DFT results

V2OF5 (P1) (temperature: 600 K) was studied in r²SCAN+U, where its median mean free path of heat-carrying phonons equals 6.1 nm, its median vg of heat-carrying phonons equals 3.1 km s⁻¹ and its median relaxation time τ of the heat carriers equals 1.8 ps.